| Crystal | Symmetry | Case | Functional | Remark | Result |
|---|---|---|---|---|---|
| BN | F-43m | Mn on B's site, net spin 4 μB at charge 0 and 5 μB at charge -1 | DD-r2SCAN | such values missed their lab check | vertical emission energy for radiative electron capture at charge state 0 2.93 eV; optical ionization energy (vertical) for electron detrapping from charge -1 4.10 eV; vertical transition energy for radiative hole capture, initial charge state -1 2.58 eV; E_opt (vertical), hole photoionization to the valence band from charge 0 3.75 eV |
| diffusion of the pair of substitutional Ag and a vacancy on Al sites in bulk Al3Sc | - | - | RPBE | the same calculation in r2SCAN missed its lab check | migration activation energy 0.96 eV |
| amorphous HfO2 with 6.7 F per nm² | - | surface O atom (bonded to 3 Hf, and to Ga of the adsorbate; 3.2 Å below the adsorbate-free surface's top heavy atom) beside intact adsorbed GaMe3, coverage 0.84 per nm² | r2SCAN+rVV10 | one small patch, and a learned potential made the glass; the surface is metastable, as it has a lower form | smallest bonded O–Hf distance 2.13 angstrom; max. O-Hf bond distance 2.20 angstrom; O–Ga(ads) bond length 2.12 angstrom |
| initially bare Al(111), then modified (added F: 3.6 per nm²) | - | recoil ejection of F from the surface, kick along the outward normal to the F atom, which has 1 F-Al bond to the surface and is outermost, 0.83 nm² cell at 0 K, one trajectory after a recoil of 7.732 eV | r2SCAN molecular dynamics | - | maximum restoring force F_max on F 4.12 eV/Å; vertical distance risen by F at the point of strongest force 0.45 angstrom; polar emission angle as the F comes clear of the surface 16 deg; lateral KE of the ejected F as it comes clear 0.09 eV; lattice kinetic energy as the departing F atom clears the slab 0.49 eV; largest displacement of any substrate atom when the fluorine atom breaks free of the surface 1.03 angstrom |
| amorphous In-Ga oxide (In:Ga = 1:5) | - | Ga atom (bonded to 5 O; to 4 O without the defect; 2.72 Å from the defect) at interstitial H (charge -1; as a hydroxyl; nearest metals Ga at 2.4 Å, Ga at 2.5 Å, Ga at 2.5 Å, Ga at 2.7 Å and Ga at 2.8 Å) | LAK on r2SCAN geometries | such values missed their lab check; a learned potential made the glass; metals trap two of the electrons, and in HSE06 such forms are almost never as stable as charge +1; the sign means little, as η is near 1 | NQCC C_Q for Ga-71 -16.6 MHz |
| wurtzite GaN | P63mc | Mg on Ga's site next to Zn on Ga's site, net spin 1 μB at charge -1 and 0 μB at charge -2 | DFT-HSE06 | the pair isn't bound at some charges; such energies were too low in their lab check | vertical emission energy for radiative electron capture at charge state -1 1.66 eV; optical ionization energy (vertical) for electron detrapping from charge -2 2.59 eV; vertical transition energy for radiative hole capture, initial charge state -2 0.63 eV; E_opt (vertical), hole photoionization to the valence band from charge -1 1.55 eV |
| gas-phase reaction HfEt(OMe)3 → HfH(OMe)3 + C2H4 | - | - | transition-state theory on ωB97M(2)//PBE0-D3(BJ) | not checked against measurements | log10 k∞ (s⁻¹) at 300 °C -1.4; log10 k∞ (s⁻¹) at 400 °C 0.7 |
| low-cristobalite SiO₂(101) carrying 4.9 single (Q³) SiOH groups per 100 Å² | - | reaction O-Pd(acac)* + HCOOH → O-Pd(O2CH)* + Hacac (co-reactant's ligand exchange; following O-H* + Pd(acac)2 → O-Pd(acac)* + Hacac; the grafted Pd is bonded to one O and one OH of the surface), simulation cell of area 1.63 nm² | transition-state theory on r2SCAN+rVV10 | this method missed its lab check on barriers; the products lie above the transition state | log10(kf/s⁻¹) at 400 °C starting from the adsorbed pre-reaction complex 3.5 |
| protonolysis reaction BI₂CH₃(g) + HI(g) → BI₃(g) + CH₄(g) | - | - | transition-state theory with Eckart tunneling on PBE0-D3(BJ)//ωB97X-D3(BJ) | the same calculation in ωB97M-V missed its lab check on rates | log10 k at 100 °C (high-pressure limit, k in cm³ molecule⁻¹ s⁻¹) -27.7; log10 k at 200 °C (high-pressure limit, k in cm³ molecule⁻¹ s⁻¹) -24.9; log10 k at 300 °C (high-pressure limit, k in cm³ molecule⁻¹ s⁻¹) -23.0; log10 k at 400 °C (high-pressure limit, k in cm³ molecule⁻¹ s⁻¹) -21.6 |
| tetragonal strontium titanate | I4/mcm, No. 140 | Co atom occupying a Ti lattice site, charge -1, spin 2, about C1 symmetry, nucleus: Co with 6 O at 1.85 to 2.03 Å, part of the defect and with the most spin | DFT-HSE06 | the ground state is unsure; some of the distortion may be the host's own | Voronoi spin population of the atom 3.190 electrons; s-projected spin magnetization within the atom's PAW sphere 0.001 electrons; site-projected net spin of p character (PAW sphere) 0.007 electrons; d-orbital spin population in the atom's PAW sphere 3.155 electrons |
| fluorinated monoclinic ZrO2(001), with 7.5 bridging F per nm² | - | recoil ejection of ZrF from the surface, kick along the outward normal to the group ZrF as a whole with ligands that it shared with its neighbours, which has 4 Zr-O, 1 Zr-F and 1 F-Zr bonds to the surface and whose Zr lies 1.14 Å below the highest atom, 1.07 nm² cell at 0 K, one trajectory after a recoil of 12.28 eV, the departing fragment being the kicked atoms with any ligands that hung on them, less any that have broken away | r2SCAN molecular dynamics | may be off, as the trajectory didn't conserve energy well | normal kinetic energy of the departing fragment at 149.72 fs 0.37 eV; normal kinetic energy of the departing fragment at 212.71 fs 0.30 eV |
| 4H-SiC | P63mc | Ga on Si's site next to Sc on Si's site, 4H polytype, charge -1, spin 1/2, on the hexagonal site of Si and the quasi-cubic site of Si, about Cs symmetry, nucleus: Si with 4 C at 1.87 to 1.89 Å, 4.51 Å from the atom with the most spin, mean of 2 alike | DFT-HSE06 | - | Voronoi spin population of the atom 0.008 electrons; site-projected net spin of p character (PAW sphere) 0.004 electrons; d-orbital spin population in the atom's PAW sphere 0.002 electrons |
| reactant complex of the gas-phase protolysis Ti(N(CH3)2)2Cl2 + N2H4 → Ti(N(CH3)2)(NH2NH)Cl2 + HN(CH3)2 | - | spin-zero state | PBE0-D3(BJ)//ωB97X-D3(BJ) | not checked against measurements | relative enthalpy at 298 K (vs. separated reactants) -60.4 kJ mol⁻¹ |
| amorphous In-Ga oxide (In:Ga = 1:1) | - | In atom (bonded to 5 O; 3.53 Å from the defect) at an O vacancy holding one H (charge +1; as H on metal; the missing O was bonded to 1 In and 2 Ga; nearest metals Ga at 1.6 Å, In at 2.1 Å, Ga at 2.1 Å, In at 3.5 Å and Ga at 3.7 Å) | LAK on r2SCAN geometries | such values missed their lab check, which had only other elements; a learned potential made the glass | ¹¹⁵In NQCC (C_Q) -262 MHz |
| low-density non-crystalline InGaZnO₄ (mass density 5.53 g/cm³) | - | O atom (neighbours Ga at 1.81 Å (which has 5 O), Zn at 1.92 Å (4 O), Zn at 1.93 Å (4 O); 3.36 Å from the defect) at an O vacancy (charge 0; the missing O was bonded to 2 In and 1 Ga; nearest metals Ga at 1.2 Å, In at 1.8 Å, In at 2.6 Å, Ga at 3.3 Å and Zn at 3.6 Å) | LAK with a full core hole on r2SCAN geometries | such values missed their lab check; a learned potential made the glass | shift in the O K-edge absorption threshold with respect to the same atom without the defect 0.31 eV; defect-induced shift of the same atom's O K-edge absorption centroid 0.16 eV |
| scission of surface-bound Mo(PF₂)(PF₃)₃ into surface-bound Mo(PF₂)(PF₃)₂ and PF₃ on Mo(110) | - | - | harmonic transition-state theory on RPBE//rev-vdW-DF2 | no saddle, as the path falls straight to the products | log10 of the forward rate constant in s⁻¹ at 200 °C 11.5; log10 of the forward rate constant in s⁻¹ at 300 °C 11.9; log10 of the forward rate constant in s⁻¹ at 400 °C 12.1; log10 of the backward rate constant in site⁻¹ s⁻¹ at 300 °C and unit coverages 7.7 |
| gaseous YCl2(NEt2) | - | name: dichloro(diethylamido)yttrium | ωB97M-V without VV10//ωB97X-D3(BJ) | - | permanent dipole moment (PDM) 4.01 D |
| Cl transfer from adsorbed SiCl₃N(CH₃)₂ to the Mo/Si-terminated tetragonal MoSi₂(110) surface to give SiCl₂N(CH₃)₂* and Cl* | - | - | RPBE//rev-vdW-DF2 | not checked against measurements | reaction energy relative to isolated adsorbed species, without coadsorbate interactions -0.94 eV |
| α-germanium | - | Bi on a lattice site neighboring S on a lattice site, at the measured lattice, charge 0, spin 1/2, about Cs symmetry, nucleus: Ge with 3 Ge at 2.43 to 2.45 Å and 1 Bi at 2.72 Å, 6.18 Å from the atom with the most spin | PBEsol on HSE06 geometries | this charge is never the stable one; sensitive to the k-mesh; rough, as it's sensitive to the k-mesh; the isotropic part lacks core polarization | isotropic ⁷³Ge hyperfine constant -28.7 MHz; b(⁷³Ge) (hyperfine tensor with A∥ = a + 2b) -0.67 MHz |
| gaseous RuH2Cl2 | - | - | ωB97M-V//ωB97X-D3(BJ) | - | ground-state spin degeneracy 2S+1 3 |
| amorphous In₂O₃ | - | O atom (bonded to 3 In at 2.09 to 2.15 Å), defect-free quenched configuration #5 | DFT-r2SCAN | such values missed their lab check; a learned potential made the glass | C_Q(¹⁷O) 4.55 MHz; electric field gradient asymmetry parameter 0.66 |
| beta-gallium oxide | C2/m, No. 12 | Li atom occupying a Ga lattice site neighboring a Li atom occupying a Ga lattice site, charge 0, on the Ga site with 4 O at 1.84 to 1.87 Å, atom: O with 1 Li at 1.85 Å and 2 Ga at 1.87 Å, 1.8 Å from the defect | r2SCAN ΔSCF | such values missed their lab check | O 1s XPS chemical shift vs. the equivalent site in the defect-free crystal -1.26 eV; O 1s core-level shift with respect to the site-averaged pristine bulk value -1.48 eV; initial-state contribution to the O 1s core-level shift relative to the same site in the perfect crystal -1.28 eV; final-state contribution to the O 1s core-level shift relative to the same site in the perfect crystal 0.02 eV |
| [Te(C₄H₃O₆)(OH)₄]⁻ = [Te(C₄H₂O₆)(OH)₄]²⁻ + H⁺ (aqueous) | - | ligand, in any protonation state: L-tartrate | PBE0-D3(BJ)/SMD//B3LYP-D4 with no outer waters and a literature proton hydration energy | the same calculation in ωB97M-V/SMD missed its lab check; the method's mean absolute error on like measurements is 4.1 log units | pK_a at 25 °C 4.0 |
| α-alumina | R3̄c, No. 167 | Sc atom occupying an Al lattice site, total magnetization (μB): 1 for q = +1, 0 for q = 0 | HISS | such values missed their lab check | vertical emission energy for radiative electron capture at charge state +1 6.96 eV; E_opt (vertical), hole photoionization to the valence band from charge +1 2.48 eV |
| Si | Fd-3m | Pb on Si's site at the 90° Shockley partial, Burgers vector 1/6⟨112⟩, line along ⟨110⟩, glide plane (111), core structure: glide set, with the single-period reconstruction, one defect per 15.4 Å of line | HSE06 on r2SCAN geometries | not checked against measurements | most stable charge state at the dislocation core with the Fermi level at mid-gap 0.00 e; most stable charge state in the bulk with the Fermi level at mid-gap 0.00 e |
| non-crystalline In–Ga–Zn oxide with [In]:[Ga]:[Zn] = 2:1:3 | - | Zn atom (bonded to 4 O; 3.45 Å from the defect) at interstitial H (charge +1; as a hydroxyl; nearest metals Zn at 2.5 Å, Zn at 2.5 Å, Zn at 2.6 Å, In at 2.7 Å and In at 3.2 Å) | DFT-r2SCAN | not checked against measurements; a learned potential made the glass; includes a lasting rearrangement of the glass; without the cell's charged background, about 0.2 eV higher per unit of positive charge; with the core hole its sign may differ | initial-state contribution to the Zn 1s binding energy shift from the average over Zn atoms in the defect-free film 0.99 eV; initial-state Zn 1s core-level shift (CLS) from the same atom's binding energy in the pristine structure 0.13 eV |
| aqueous cleavage of the Si-N bond of SiCl(OH)2-NHSiH3 (a cluster model of nitride with leftover Cl) by H2F3⁻ | - | 1 M etchant, 3 more waters treated explicitly, associative channel | ωB97M-V/SMD//B3LYP-D4 | this method missed its lab check; the change with temperature is unreliable; ωB97M-V's Si-N barriers are far below those from measured etch rates | Gibbs free energy of activation ΔG‡ at 80 °C for the greatest climb from the reactants or any previously reached minimum 45.2 kJ mol⁻¹; log10 of the Eyring rate constant per bond (s⁻¹) at 80 °C and 1 M etchant 6.2 |
| gallium zinc oxide (amorphous, 2 Ga per 1 Zn) | - | O atom (bonded to 1 Ga and 3 Zn; 3.05 Å from the defect) at interstitial H (charge +1; as a hydroxyl; nearest metals Ga at 2.3 Å, Zn at 2.6 Å, Zn at 2.6 Å, Ga at 3.0 Å and Zn at 3.3 Å) | LAK on r2SCAN geometries | such values missed their lab check; a learned potential made the glass | C_Q(¹⁷O) -1.17 MHz |
| the aqueous cleavage of the Ti-O bond of Ti(OH)3-OSi(OH)3 (a cluster model of a silicate of Ti) by HF with H3O⁺ | - | 3 further explicit waters, etchant at 1 mol/L, its parts already together, a path on which the metal first binds the new group | LC-ωPBE-D3(BJ)/SMD//B3LYP-D4 | this method missed its lab check; includes the metal's uptake of water; the metal may hold too few waters; forms with a further bridge, which can be much lower, were left out | Gibbs free energy of the reactant complex relative to the separated reactants at 25 °C -20.0 kJ mol⁻¹; ΔG of the first intermediate (bond unbroken, new non-aqua ligand on the metal) vs. separated reactants at 25 °C -59.1 kJ mol⁻¹; Gibbs energy of the 2nd intermediate with respect to the infinitely separated reactants at 25 °C (bond retained, new group other than water coordinated to the metal) -40.8 kJ mol⁻¹; ΔG‡ for Ti-O bond cleavage via TS3 measured from the separated reactants at 25 °C -28.6 kJ mol⁻¹; relative Gibbs energy of the post-reaction complex (25 °C, separated reactants as zero) -36.1 kJ mol⁻¹ |
| ligand-exchange pathway from TaF₅ + BBr₃ to TaBrF₄ + BBr₂F in the gas phase | - | - | r2SCAN-D4//ωB97X-D3(BJ) | not checked against measurements | H(products) − H(reactants) at 298 K -36.0 kJ mol⁻¹ |
| amorphous In-Ga-Zn oxide (In:Ga:Zn = 2:1:1) | - | In atom (bonded to 7 O; 2.98 Å from the defect) at an O vacancy holding one H (charge -1; as H on metal; the missing O was bonded to 3 In and 1 Zn; nearest metals In at 1.8 Å, In at 2.1 Å, Zn at 2.2 Å, In at 2.3 Å and Ga at 3.2 Å) | DFT-r2SCAN | such values missed their lab check, which had only other elements; a learned potential made the glass; it may ionize in a larger cell; metals trap two of the electrons, and in HSE06 such forms are almost never as stable as charge +1; the sign means little, as η is near 1 | ¹¹⁵In NQCC (C_Q) -239 MHz; electric field gradient asymmetry parameter 0.95 |
| Si monovacancy near the interface between Al₂O₃ and Si(001) | - | 0.4 Å into the Si from interface 2, the lower (001) face of Si against Al2O3, at a site bonded to 2 O + 2 Si | DFT-r2SCAN | one site in one model; includes a wider rearrangement of the stack; the carrier is trapped on other atoms nearby; its rebonding leaves an atom further out short of a bond; not converged with the cell's size; the same calculation in HSE06 missed its lab check | effective Hubbard correlation energy U of the defect at charge 0 0.66 eV |